DFT results

Formula & Symmetry & Case & Theory & Remark & Lowest optical phonon at the zone centre (negative if imaginary) [cm⁻¹] \\
\hline
hexagonal CGaW$_{2}$ & No. 194 & at 4.5 GPa & PBEsol & - & 61.97 \\
triclinic Ga$_{3}$S$_{2}$SeTe$_{3}$Tl$_{3}$ & No. 1 & at 1 GPa & rVV10 & - & 26.74 \\
rhombohedral AlBiHg$_{2}$O$_{6}$ & No. 146 & fixed Cd$_{2}$AlBiO$_{6}$ cell & MACE-MPA-0 (machine-learned potential) & - & 71.07 \\
ZrS2 & R-3m & -1% biaxial strain in the (0001) plane & PET-OMAD-S+D3(BJ) (machine-learned potential) & - & 27.77 \\
inverse Heusler Mn$_{2}$NiSn & - & - & r2SCAN & not the ground state; doubtful: the result may have an error that comes from the set-up or the analysis & -221.6 \\
AgAlCl4 & I-4 & - & PET-OMAD-S+D3(BJ) (machine-learned potential) & doubtful: it relaxed to a cell whose proportions differ from the given one's by over 8% & 41.76 \\
triclinic Al$_{2}$BaSe$_{6}$Si & No. 1 & - & HSE06 & - & 44.06 \\
SrAuPtSi2 & I-4m2 & - & PET-OMAD-S (machine-learned potential) & - & 62.44 \\